Simulation summary

compound & system & method & Cl 3p AO contribution to the ionized MO (vertical ionization) [%] & Si 3p AO contribution to the ionized MO (vertical ionization) [%] & C 2p AO contribution to the ionized MO (vertical ionization) [%] & B 2p AO contribution to the ionized MO (vertical ionization) [%] & B 2s AO contribution to the ionized MO (vertical ionization) [%] & H 1s AO contribution to the ionized MO (vertical ionization) [%] \\
\hline
gaseous B(SiMe3)Cl2 & name: dichloro(trimethylsilyl)borane & ωB97M-V//ωB97X-D3(BJ) & 34 & 22 & 13 & 12 & 8 & 5 \\